formula & space group & method & remark & result \\
\hline
trigonal InB$_{2}$P$_{3}$ & P3m1 & HISS & doubtful: the cell is unstable against strain in DFT & C$_{11}$ 232.7 GPa; C$_{12}$ 74.04 GPa; C$_{13}$ 2.33 GPa; C$_{33}$ 35.48 GPa; C$_{44}$ -13.58 GPa \\
cubic AuGaSn & F$\bar{4}$3m & PET-OMAD-S (machine-learned potential) & - & C$_{11}$ 84.45 GPa; C$_{12}$ 70.82 GPa; C$_{44}$ -2.37 GPa \\
tetragonal HfTiZn & P4/nmm & PET-OMAD-S (machine-learned potential) & - & C$_{11}$ 101.2 GPa; C$_{12}$ 108.9 GPa; C$_{13}$ 84.14 GPa; C$_{33}$ 157.0 GPa; C$_{44}$ 33.37 GPa \\
Mg2CuSn & F-43m & PET-MAD-S 1.6 (machine-learned potential) & doubtful: the cell is unstable against strain in DFT & C$_{11}$ 37.59 GPa; C$_{12}$ 64.44 GPa; C$_{44}$ 0.01 GPa \\
tetragonal ErNbSi & P4/nmm & PET-OMat-S (machine-learned potential) & - & C$_{11}$ 110.5 GPa; C$_{12}$ 114.6 GPa; C$_{13}$ 68.39 GPa; C$_{33}$ 164.7 GPa; C$_{44}$ 56.26 GPa \\
tetragonal Sc$_{3}$Ga & I4/mmm & HSE06 hybrid DFT & doubtful: the cell is unstable against strain in DFT & C$_{11}$ 54.80 GPa; C$_{12}$ 122.2 GPa; C$_{13}$ 26.60 GPa; C$_{33}$ 158.9 GPa; C$_{44}$ 48.54 GPa \\
tetragonal ZrTaSn & P4/nmm & PET-MAD-S 1.6 (machine-learned potential) & - & C$_{11}$ 124.0 GPa; C$_{12}$ 155.5 GPa; C$_{13}$ 82.44 GPa; C$_{33}$ 241.9 GPa; C$_{44}$ 48.09 GPa \\
Hf3TaAs & Pm-3m & MACE-MPA-0 (machine-learned potential) & - & C$_{11}$ 268.4 GPa; C$_{12}$ 62.09 GPa; C$_{44}$ 0.29 GPa \\
cubic Li$_{2}$AuBr & Fm$\bar{3}$m & DFT (PBEsol) & - & C$_{11}$ 85.55 GPa; C$_{12}$ 6.35 GPa; C$_{44}$ -0.17 GPa \\
trigonal Ba$_{3}$Sc$_{3}$Ge$_{2}$SbO$_{14}$ & P321 & SevenNet-l3i5+D3(BJ) (machine-learned potential) & doubtful: the cell is unstable against strain in DFT & C$_{11}$ 83.75 GPa; C$_{12}$ 93.95 GPa; C$_{13}$ 54.17 GPa; C$_{33}$ 153.6 GPa; C$_{44}$ 13.64 GPa \\
tetragonal Ta$_{5}$Ru$_{3}$ & P4/mmm & DFT (PBEsol) & doubtful: the cell is unstable against strain in DFT & C$_{11}$ 250.9 GPa; C$_{12}$ 300.6 GPa; C$_{13}$ 224.7 GPa; C$_{33}$ 315.2 GPa; C$_{44}$ 96.42 GPa \\
tetragonal LiZn$_{2}$GaMg & I$\bar{4}$m2 & DFT (PBEsol) & doubtful: the cell is unstable against strain in DFT & C$_{11}$ 5.56 GPa; C$_{12}$ 71.71 GPa; C$_{13}$ 44.02 GPa; C$_{33}$ 79.55 GPa; C$_{44}$ 6.84 GPa \\
rhombohedral Ag$_{5}$H$_{4}$F & R$\bar{3}$m & DFT (PBEsol) & - & C$_{11}$ 119.7 GPa; C$_{12}$ 102.5 GPa; C$_{13}$ 90.41 GPa; C$_{33}$ 168.1 GPa; C$_{44}$ 13.23 GPa \\
rhombohedral LiYOSe & R3m & DFT-LDA & doubtful: the cell is unstable against strain in DFT & C$_{11}$ 138.5 GPa; C$_{12}$ 72.80 GPa; C$_{13}$ 32.93 GPa; C$_{33}$ 50.72 GPa; C$_{44}$ 11.17 GPa \\
rhombohedral Cu$_{2}$InSbO$_{6}$ & R3 & PET-OMat-S (machine-learned potential) & - & C$_{11}$ 152.4 GPa; C$_{12}$ 216.2 GPa; C$_{13}$ 107.2 GPa; C$_{33}$ 205.4 GPa; C$_{44}$ -54.50 GPa \\
rhombohedral AgInSn & R$\bar{3}$m & PET-OMAD-S (machine-learned potential) & - & C$_{11}$ 67.75 GPa; C$_{12}$ 55.51 GPa; C$_{13}$ 47.28 GPa; C$_{33}$ 63.95 GPa; C$_{44}$ 3.45 GPa \\
hexagonal Ti$_{6}$ZnSi & P$\bar{6}$m2 & PET-OMat-S (machine-learned potential) & - & C$_{11}$ 105.6 GPa; C$_{12}$ 186.3 GPa; C$_{13}$ 94.01 GPa; C$_{33}$ 223.4 GPa; C$_{44}$ 64.11 GPa \\
trigonal MgSr$_{2}$Sb$_{2}$ & P$\bar{3}$m1 & DFT-LDA & doubtful: the cell is unstable against strain in DFT & C$_{11}$ 42.67 GPa; C$_{12}$ 47.27 GPa; C$_{13}$ 18.25 GPa; C$_{33}$ 72.38 GPa; C$_{44}$ 17.08 GPa \\
cubic W$_{2}$MnRu & Fm$\bar{3}$m & PET-OMat-S (machine-learned potential) & doubtful: the cell is unstable against strain in DFT & C$_{11}$ 194.9 GPa; C$_{12}$ 274.2 GPa; C$_{44}$ 74.64 GPa \\
Al4ZnGa & P4/mmm & SevenNet-0 (machine-learned potential) & - & C$_{11}$ 82.48 GPa; C$_{12}$ 60.38 GPa; C$_{13}$ 52.04 GPa; C$_{33}$ 76.90 GPa; C$_{44}$ -10.66 GPa \\
RuNiPt2 & Fm-3m & r2SCAN meta-GGA & doubtful: the cell is unstable against strain in DFT & C$_{11}$ 130.8 GPa; C$_{12}$ 266.6 GPa; C$_{44}$ 84.61 GPa \\
cubic TaAlF$_{6}$ & Fm$\bar{3}$m & SevenNet-l3i5 (machine-learned potential) & - & C$_{11}$ 4.55 GPa; C$_{12}$ 15.92 GPa; C$_{44}$ 0.36 GPa \\
trigonal SrCu$_{2}$Se$_{2}$ & P$\bar{3}$m1 & SevenNet-0 (machine-learned potential) & doubtful: the cell is unstable against strain in DFT & C$_{11}$ 80.26 GPa; C$_{12}$ 40.77 GPa; C$_{13}$ 40.51 GPa; C$_{33}$ 100.0 GPa; C$_{44}$ -20.68 GPa \\
tetragonal ScNb$_{2}$Zn & P4/mmm & HSE06 hybrid DFT & doubtful: the cell is unstable against strain in DFT & C$_{11}$ 129.8 GPa; C$_{12}$ 157.7 GPa; C$_{13}$ 90.91 GPa; C$_{33}$ 149.3 GPa; C$_{44}$ 68.50 GPa \\